Computed values

Compound & Symmetry & System & Theory & Remark & Result & measured \\
\hline
PbSrHf2O6 & P4/mmm & - & LDA & doubtful & harmonic mean of the directional hole effective masses 0.530 m_e & - \\
Ta$_{3}$SbO$_{10}$ & Pmm2 & - & PBE & - & harmonic mean of the directional hole effective masses 1.842 m_e & - \\
AuCu2I3 & P3m1 & - & GLLB-SC & - & harmonic mean of the directional hole effective masses 0.450 m_e & - \\
Y$_{2}$C$_{2}$N$_{4}$O & C2/c & ε$_{biax}$ = -0.5% in the (001) plane & PBE & - & harmonic mean of the directional hole effective masses 1.536 m_e; strain energy per atom 0.454 meV/atom; mean in-plane stress σ$_{∥}$ (positive = tensile) -1.027 GPa & - \\
ScGa$_{5}$N$_{6}$ & Cm & - & LDA & - & harmonic mean of the directional hole effective masses 1.244 m_e & - \\
LiLaHfTiO$_{6}$ & F$\bar{4}$3m & - & PBEsol & doubtful & harmonic mean of the directional hole effective masses 1.404 m_e & - \\
ScTaN$_{2}$F$_{2}$ & P$\bar{4}$m2 & - & rev-vdW-DF2 & doubtful & harmonic mean of the directional hole effective masses 0.935 m_e & - \\
Sn$_{2}$Ge$_{2}$SeTe$_{3}$ & Cm & -3% uniaxial deformation along [001] & TPSS & doubtful: the gap is so narrow that the bands may be inverted & harmonic mean of the directional hole effective masses 0.212 m_e & - \\
GeMgO$_{2}$ & P2$_{1}$/m & - & r²SCAN & - & harmonic mean of the directional hole effective masses 1.088 m_e; maximum zone-centre vibrational frequency of the computational cell 712.4 1/cm & - \\
La$_{2}$LuAl$_{3}$O$_{9}$ & Cmmm & - & LAK & - & harmonic mean of the directional hole effective masses 0.898 m_e & - \\
ZrPtS$_{2}$Se$_{2}$ & - & 2D sheet, uniaxial ΔL/L$_{0}$ = +1.5% along the in-plane direction orthogonal to a shortest lattice vector & PBE & - & harmonic mean of the directional hole effective masses 0.357 m_e; strain energy per atom 1.339 meV/atom; 2D uniaxial stress σ (positive in tension) 0.798 N/m & - \\
NbN & I41md & - & PBEsol & doubtful: the gap is so narrow that the bands may be inverted & harmonic mean of the directional hole effective masses 0.852 m_e & - \\
LiAgIn$_{2}$Se$_{4}$ & I$\bar{4}$ & - & PBEsol & - & harmonic mean of the directional hole effective masses 0.271 m_e & - \\
CsReS4 & I41/amd & - & PBEsol & - & harmonic mean of the directional hole effective masses 1.083 m_e & - \\
silicon(IV) oxide & Fddd & (001) plane strained biaxially by +1%, remaining dimensions unchanged & BLYP & - & harmonic mean of the directional hole effective masses 2.485 m_e; strain energy per atom 2.033 meV/atom; mean in-plane stress σ$_{∥}$ (positive = tensile) 2.231 GPa & - \\
YInSi$_{2}$O$_{7}$ & C2 & -3% uniaxial deformation along [001] & PBE & - & harmonic mean of the directional hole effective masses 2.250 m_e; strain energy per atom 4.549 meV/atom; uniaxial tensile stress (negative in compression) -3.556 GPa & - \\
Sc$_{3}$LaO$_{6}$ & R3 & - & PBE & doubtful & harmonic mean of the directional hole effective masses 2.232 m_e & - \\
SnCSi$_{2}$O$_{8}$ & C2 & ε$_{biax}$ = -2.25% in the (001) plane & SCAN & doubtful & harmonic mean of the directional hole effective masses 3.572 m_e & - \\
NaLaZr$_{2}$O$_{6}$ & I$\bar{4}$2m & - & PBE & - & harmonic mean of the directional hole effective masses 1.274 m_e & - \\
Mg4Zn4S5Se3 & R3m & - & PBEsol & - & harmonic mean of the directional hole effective masses 0.430 m_e & - \\
AlB$_{5}$N$_{3}$P$_{3}$ & P$\bar{6}$m2 & - & LDA & - & harmonic mean of the directional hole effective masses 0.193 m_e & - \\
15R-carborundum & - & +1% [0001] uniaxial strain, lateral dimensions fixed & PBEsol & - & harmonic mean of the directional hole effective masses 0.693 m_e; strain energy per atom 1.744 meV/atom; uniaxial tensile stress (negative in compression) 5.395 GPa & SiC (6H, P63mc): hole mass 1 m_e (p-type, Hall measurements) \\
bismuth selenide bromide & Pnma & - & rVV10 & doubtful & harmonic mean of the directional hole effective masses 0.828 m_e & - \\
GeC5 & P3m1 & +1.2% biaxial strain in the (0001) plane & r²SCAN & - & harmonic mean of the directional hole effective masses 0.420 m_e; strain energy per atom 4.650 meV/atom; mean in-plane stress σ$_{∥}$ (positive = tensile) 8.156 GPa & - \\
Ba$_{2}$HfPbO$_{6}$ & P4/mmm & -2.4% uniaxial deformation along [001] & r2SCAN+SOC & doubtful & harmonic mean of the directional hole effective masses 0.572 m_e & - \\
HfP$_{2}$S$_{6}$ & Fdd2 & - & PBE & - & harmonic mean of the directional hole effective masses 1.544 m_e & - \\
Al$_{3}$As$_{2}$Sb & P3m1 & (0001) plane strained biaxially by +1%, remaining dimensions unchanged & LDA & - & harmonic mean of the directional hole effective masses 0.272 m_e; strain energy per atom 2.331 meV/atom; mean in-plane stress σ$_{∥}$ (positive = tensile) 1.583 GPa & - \\
BN & - & sheet & SCAN & - & harmonic mean of the directional hole effective masses 0.639 m_e & - \\
lead zirconate titanate 50/50 & I4/m & ε$_{biax}$ = -1.5% in the (001) plane & LDA & doubtful & harmonic mean of the directional hole effective masses 0.422 m_e & - \\
theta-aluminium oxide & C2/m & shear strain of +1.5% between the [010] and [100] directions & LDA & - & harmonic mean of the directional hole effective masses 3.912 m_e; strain energy per atom 0.794 meV/atom; shear stress component 1.829 GPa & - \\
MoWS4 & P-6m2 & -0.8% biaxial strain in the (0001) plane & GFN1-xTB (tight binding) & doubtful: it relaxed to a cell whose proportions differ from the given one's by over 8% & harmonic mean of the directional hole effective masses 0.765 m_e; strain energy per atom 1.474 meV/atom; mean in-plane stress σ$_{∥}$ (positive = tensile) -1.747 GPa & - \\
TiPt2S2Se4 & - & sheet, +2% uniaxial strain along a shortest lattice vector & LDA & - & harmonic mean of the directional hole effective masses 0.353 m_e & - \\